Simulation summary

When trigonal La3PS2 (space group P-3m1) is calculated with r2SCAN+rVV10, the closest La–S contact distance is 2.94 Å and the closest La–P contact distance is 2.95 Å.

We ran DFT (r2SCAN) on trigonal CaYCu2Si2 (space group P-3m1) and found that its closest Cu–Si contact distance is 2.34 Å, its closest Y–Si contact distance is 3.05 Å and its closest Ca–Cu contact distance is 3.15 Å.

We ran DFT (r2SCAN) on tetragonal TaV2Co5 (space group I4/mmm) and found that its closest V–Co contact distance is 2.44 Å, its minimum Co–Co interatomic distance is 2.55 Å and its closest Ta–Co contact distance is 2.55 Å.

We ran r2SCAN+rVV10 on monoclinic Sc6Bi5Sb (space group C2/m) and found that its closest Sc–Sb contact distance is 2.94 Å and its closest Sc–Bi contact distance is 2.98 Å.

We ran DFT (r2SCAN) on orthorhombic Y(TeO3)Br (space group Pnma) and found that its closest Te–O contact distance is 1.85 Å, its closest Y–O contact distance is 2.18 Å and its closest Y–Br contact distance is 2.96 Å.

We ran DFT (r2SCAN) on Cs2U3HfO12 (space group R-3m) and found that its closest U–O contact distance is 2.00 Å, its closest Hf–O contact distance is 2.07 Å and its closest Cs–O contact distance is 3.41 Å.

We ran r2SCAN+rVV10 on monoclinic Cs3PmHo2S6 (space group C2/m) and found that its closest Ho–S contact distance is 2.75 Å, its closest Pm–S contact distance is 2.83 Å and its closest Cs–S contact distance is 3.43 Å.

We ran DFT (r2SCAN) on orthorhombic Sr4Ga3Sn (space group Pmm2) and found that its minimum Ga–Ga interatomic distance is 2.60 Å, its closest Ga–Sn contact distance is 2.80 Å, its closest Sr–Ga contact distance is 3.34 Å and its closest Sr–Sn contact distance is 3.41 Å.

We ran DFT (r2SCAN) on rhombohedral Ca2LaPd9 (space group R-3m) and found that its minimum Pd–Pd interatomic distance is 2.67 Å, its closest Ca–Pd contact distance is 3.08 Å and its closest La–Pd contact distance is 3.10 Å.

We ran DFT (r2SCAN) on cubic Mo6AlSn (space group Pm-3) and found that its minimum Mo–Mo interatomic distance is 2.45 Å, its closest Mo–Al contact distance is 2.80 Å and its closest Mo–Sn contact distance is 2.82 Å.

We ran DFT (r2SCAN) on orthorhombic Ba11Sr3 (space group Immm) and found that its minimum Ba–Ba interatomic distance is 4.05 Å and its closest Ba–Sr contact distance is 4.29 Å.

When RbInAs (space group C2/m) is calculated with r2SCAN+rVV10, the closest In–As contact distance is 2.73 Å and the closest Rb–As contact distance is 3.38 Å.

We ran DFT (r2SCAN) on Fr2IrF6 (space group I4/mmm) and found that its closest Ir–F contact distance is 1.93 Å and its closest Fr–F contact distance is 3.23 Å.

We ran DFT (r2SCAN) on HfTaZn4 (space group F-43m) and found that its minimum Zn–Zn interatomic distance is 2.52 Å, its closest Hf–Zn contact distance is 2.97 Å and its closest Ta–Zn contact distance is 2.97 Å.

We ran r2SCAN+rVV10 on triclinic C22H30MnN12O8 (space group P-1) and found that its closest O–H contact distance is 0.98 Å, its closest C–H contact distance is 1.08 Å, its closest C–O contact distance is 1.22 Å, its minimum N–N interatomic distance is 1.31 Å, its closest C–N contact distance is 1.33 Å and its closest Mn–O contact distance is 2.16 Å.

We ran DFT (r2SCAN) on orthorhombic Pt6Cu5Ga (space group Immm) and found that its closest Pt–Cu contact distance is 2.59 Å and its closest Pt–Ga contact distance is 2.61 Å.